- Ni3AuIn5Sn3 in Cm: SevenNet-0 (machine-learned potential) lowest optical phonon at the zone centre (negative if imaginary) 47.38 cm⁻¹
- ZrWCoSi2 in I-4m2, +3% biaxial strain in (001), no Poisson relaxation: GGA-PBEsol net moment 0.2 μB/atom